Simulation summary

Within HSE06 on r2SCAN geometries, a Ga atom (bonded to 4 O; 1.85 Å from the defect) at an O vacancy (charge +2; the missing O was bonded to 2 Ga and 1 Zn; nearest metals Ga at 1.9 Å, Zn at 1.9 Å, Ga at 2.0 Å, Zn at 3.2 Å and Zn at 3.3 Å) in amorphous InGaZnO4 (cooled at 3 K/ps) (remark: such values missed their lab check; a learned potential made the glass; the sign means little, as η is near 1) is found to have a gallium-71 quadrupolar coupling C_Q of 15.2 MHz.